With DFT-PBE, we obtain for the (110) surface of cubic K2SiF6 in Fm-3m (11.5 Å film) an electron affinity of 1.46 eV.